Calculated properties

| Compound | Space group | Method | Result |
|---|---|---|---|
| orthorhombic Ag13Zn3 | Amm2 | r²SCAN | density of electronic states at εF 0.26 per eV per atom |
| tetragonal LaPd4Bi4 | I4/m | r²SCAN+rVV10 | real permittivity ε′ at 633 nm -0.39; imaginary permittivity ε″ at 633 nm 17 |
| orthorhombic LaBi5 | Cmmm | r²SCAN+rVV10 | ε″ (interband, 3 eV) 13; ε″ (interband, 5 eV) 5.9 |
| CaMn7O12 | Im-3 | r²SCAN+U | absorption cross section per unit volume of a small sphere in water from 400 to 700 nm 12 μm²/μm³; absorption cross section per unit volume of a small sphere in water from 700 to 1350 nm 20 μm²/μm³ |